r²SCAN run on LiCa2SiN3 (P21/c), at 600 K finished: ω at 50% κ_ph accumulation = 68 cm⁻¹, ω at 90% κ_ph accumulation = 311 cm⁻¹
r²SCAN run on Mg3ZnO4 (P-43m), at 600 K finished: ω at 50% κ_ph accumulation = 107 cm⁻¹, ω at 90% κ_ph accumulation = 281 cm⁻¹
r²SCAN run on Bi₂In₄S₉ (P-3c1), absolute temperature 300 K finished: ω at 50% κ_ph accumulation = 29 cm⁻¹, ω at 90% κ_ph accumulation = 91 cm⁻¹
r²SCAN run on CuSbO₃F (P-1), absolute temperature 600 K finished: ω at 50% κ_ph accumulation = 60 cm⁻¹, ω at 90% κ_ph accumulation = 225 cm⁻¹
r²SCAN+U run on NiMnF₆ (R-3), absolute temperature 300 K finished: ω at 50% κ_ph accumulation = 71 cm⁻¹, ω at 90% κ_ph accumulation = 156 cm⁻¹
r²SCAN+rVV10 run on In3AlSb4 (P-43m), at 600 K finished: ω at 50% κ_ph accumulation = 31 cm⁻¹, ω at 90% κ_ph accumulation = 67 cm⁻¹
r²SCAN+U run on AgCoPO4 (P-1), at 300 K finished: ω at 50% κ_ph accumulation = 82 cm⁻¹, ω at 90% κ_ph accumulation = 277 cm⁻¹
r²SCAN+rVV10 run on SrHgGeSe₄ (Ama2), absolute temperature 300 K finished: ω at 50% κ_ph accumulation = 31 cm⁻¹, ω at 90% κ_ph accumulation = 80 cm⁻¹